| compound | space group | system | theory | remark | computed E_g [eV] | experimental value |
|---|---|---|---|---|---|---|
| TaNbCo4Al2 | P4/mmm | - | PBEsol+SOC | - | 0.00 | - |
| MgK2SnS4 | P-42m | - | PBEsol | - | 1.36 | - |
| SnZnY | P6_3/mmc | +1% biaxial strain parallel to (0001), zero out-of-plane strain | HSE06 | - | 0.00 | - |
| delta2-MoN | - | under 1.5 GPa pressure | HSE06 | - | 0.00 | MoN (phase not stated) at ambient pressure: band gap 0 eV (a metal, no gap) |
| As2S3 | P21/m | on the lattice of Sb2S3 | rev-vdW-DF2 | - | 0.55 | unstrained As2S3 (amorphous): optical gap 2.34 eV (optical absorption) |
| Sn2S3Se | Pm | - | HSE06@PBE | - | 1.73 | - |
| AlTaN | P4/nmm | - | HSE12 | - | 0.00 | - |
| PuGe2 | P6/mmm | - | HSE06 | not the ground state; doubtful: the cell isn't fully relaxed | 0.00 | - |
| In3Ru | P4_2/mnm | biaxial ε_∥ = +1.5%, (110) plane | B3PW91 | - | 0.95 | - |
| Mg5TeSe4 | Immm | - | r²SCAN | - | 1.48 | - |
| Al4GeO4 | Cmc2_1 | - | r²SCANh | - | 3.60 | - |
| C14H4S12 | P-1 | +2.4% biaxial strain in the (010) plane | LDA | - | 1.03 | - |
| AgCoW2 | Pmm2 | under 8 GPa pressure | HSE06 | - | 0.00 | - |
| SrHF | P4/nmm | - | PBEsol | - | 2.65 | - |
| C8H10N2O6 | P1 | - | rVV10 | - | 2.67 | - |
| Zn2Si2PSb2As | C2 | biaxial ε_∥ = +3%, (001) plane | HSE06 | - | 0.85 | - |